Formula & Symmetry & Method & Remark & Result \\
\hline
YSbV$_{2}$O$_{8}$ & I$\bar{4}$m2 & r²SCAN & - & theoretical density 4.547 g/cm^3; average distance from each atom to its closest neighbor 1.810 Å; cell length a 7.132 Å; lattice constant c 6.325 Å; mean distance between the antimony site and the 8 closest atoms 2.378 Å \\
CaFeF$_{6}$ & R$\bar{3}$ & r²SCAN & doubtful: two programs disagree under PBEsol & theoretical density 3.103 g/cm^3; cell length a 5.211 Å; lattice constant c 14.33 Å \\